We ran HSE06 ΔSCF on r2SCAN+rVV10 geometries on a surface Si atom (bonded to 3 Si, and to C of the adsorbate; 2.0 Å below the adsorbate-free surface's top heavy atom) beside reacted CF2 (turned into CClF2 (with Cl from the slab, on Si)) on Si(111):Cl with a single Cl on every topmost Si atom (adsorbed at an areal density of 0.87/nm²) (remark: other products may be lower) and found that its binding energy Eb of the silicon 2p3/2 level with respect to the vacuum level of the surface without adsorbates (calibrated to one measured line) is 105.55 eV and its Si 2p3/2 relative binding energy (substrate line set to zero) is 0.32 eV.
When a Si atom (in C6H18SbSi2Sn; bonded to 3 C and Sb; one of 2 alike) of the adsorbed product of the step O-SnCl* + Sb(SiMe3)3 → O-Sn(Sb(SiMe3)2)* + SiMe3Cl (earlier: SnCl2 binds at O-H and loses Cl as HCl) on α-cristobalite SiO₂ (101) with silanol number αOH = 4.9 nm⁻² (single silanols) (adsorbed at an areal density of 0.61/nm²) is calculated with HSE06 ΔSCF on r2SCAN+rVV10 geometries (remark: its lab check passed, but had no case like this; the product may have lower forms; less sure, as electrons probably drifted into a level that the hole pulls down), the binding energy Eb of the silicon 2p3/2 level with respect to the vacuum level of the surface without adsorbates (calibrated to one measured line) is 105.20 eV and the Si 2p3/2 relative binding energy (substrate line set to zero) is -3.49 eV.
When a surface Si atom (bonded to 3 N, and to O of the adsorbate; 0.2 Å below the adsorbate-free surface's top heavy atom) beside reacted iPrOH (split into C3H7O (on Si) and H (on N)) on adsorbate-free β-Si₃N₄(0001) (adsorbed at an areal density of 0.67/nm²) is calculated with HSE06 ΔSCF on r2SCAN+rVV10 geometries (remark: its lab check passed, but had no case like this; the surface is metastable, as it has a lower form; other products may be lower), the binding energy Eb of the silicon 2p3/2 level with respect to the vacuum level of the surface without adsorbates (calibrated to one measured line) is 107.27 eV and the Si 2p3/2 relative binding energy (substrate line set to zero) is 0.46 eV.